DFT (r2SCAN) predicts that the (010) surface of Cu6IrO8 (Immm) has a surface energy σ of 1.12 J m-2.
DFT (r2SCAN) predicts that the (021) surface of YHf2WRe5 (C2221) has a surface energy σ of 2.90 J m-2.
DFT (r2SCAN) predicts that the (131) surface of Li4NiHfO6 (C2) (no spin) (remark: may be polar) has a surface energy σ of 1.12 J m-2.
DFT (r2SCAN) gives the (101) surface of Fe7Co4Ga (P-1) a surface energy σ of 2.42 J m-2.
r2SCAN+rVV10 gives the (11-21) surface of Ba3TiSnS7 (P63) a surface energy σ of 0.65 J m-2.
DFT (r2SCAN) gives a Ni6Ge2B(10-11) slab (P-62m, #189) (no spin) a surface energy σ of 1.91 J m-2.
DFT (r2SCAN) predicts that a BaCd2BeO4(110) slab (I-42m, #121) has a surface energy σ of 0.77 J m-2.
DFT (r2SCAN) predicts that a L12 scandium trialuminide(100) slab has a surface energy σ of 1.44 J m-2.
DFT (r2SCAN) predicts that the (001) surface of Sr5Hf2N6 (C2/m) (remark: perhaps lowered by a distortion) has a surface energy σ of 0.51 J m-2.
DFT (LDA) predicts that a SmRu2Si2(103) slab (I4/mmm, #139) has a surface energy σ of 2.05 J m-2.
r2SCAN+D4 predicts that an YCuI4(001) slab (P4/nbm, #125) has a surface energy σ of 0.08 J m-2.
r2SCAN+rVV10 gives a Rb2Sc2Te3S(01-15) slab (R3m, #160) a surface energy σ of 0.40 J m-2.
DFT (r2SCAN) predicts that a ScCo2P2(001) slab (I4/mmm, #139) has a surface energy σ of 1.48 J m-2.
DFT (r2SCAN) gives the (010) surface of K2Ir2Pt2GaAs3 (C2) a surface energy σ of 0.34 J m-2.
DFT (r2SCAN) predicts that a Ru7IrB16(110) slab (Pmm2, #25) has a surface energy σ of 2.32 J m-2.
DFT (r2SCAN) predicts that a G-phase Ti6Co7Al16(111) slab has a surface energy σ of 1.99 J m-2.
DFT (r2SCAN) gives the (20-1) surface of GdYGaHf3N3 (C2/m) a surface energy σ of 1.95 J m-2.
r2SCAN+rVV10 predicts that a pyrochlore Tl2Nb2O7(110) slab (remark: perhaps lowered by a distortion) has a surface energy σ of 0.88 J m-2.
DFT (r2SCAN) predicts that the (321) surface of V4Mn3Fe (Im-3m) has a surface energy σ of 2.51 J m-2.
DFT (r2SCAN) gives the (10-12) surface of Y7Pd3 (P63mc) a surface energy σ of 1.05 J m-2.
DFT (r2SCAN) predicts that a La2Ti3O9(01-13) slab (P-3c1, #165) has a surface energy σ of 1.13 J m-2.
DFT (r2SCAN) predicts that the (102) surface of CoAlO3 (Pna21) (no spin) (remark: may be polar) has a surface energy σ of 2.61 J m-2.
r2SCAN+U+rVV10 predicts that a MoB2O6(100) slab (Pbcm, #57) has a surface energy σ of 0.27 J m-2.
DFT (r2SCAN) gives the (110) surface of LiCaB9 (C2/m) a surface energy σ of 2.03 J m-2.
DFT (r2SCAN) gives the (0001) surface of GaAl7O12 (R-3) a surface energy σ of 1.70 J m-2.
DFT (r2SCAN) predicts that a Lu3CuSiSe7(10-10) slab (P63, #173) has a surface energy σ of 0.54 J m-2.
r2SCAN+rVV10 predicts that the (11-20) surface of AcSi2 (P6/mmm) has a surface energy σ of 0.82 J m-2.
r2SCAN+rVV10 gives an Y5Ge4Se14(001) slab (P-1, #2) a surface energy σ of 0.14 J m-2.
DFT (r2SCAN) gives an IrCu2Zn(102) slab (P4/nmm, #129) a surface energy σ of 1.76 J m-2.
DFT (r2SCAN) gives the (210) surface of IrCuBe2 (Fm-3m) a surface energy σ of 2.25 J m-2.
DFT (r2SCAN) predicts that a Mg3Ru(SO4)4(113) slab (C2/m, #12) (remark: may be polar) has a surface energy σ of 0.77 J m-2.
DFT (r2SCAN) predicts that the (103) surface of SmNi2Si2 (I4/mmm) (no spin) has a surface energy σ of 1.52 J m-2.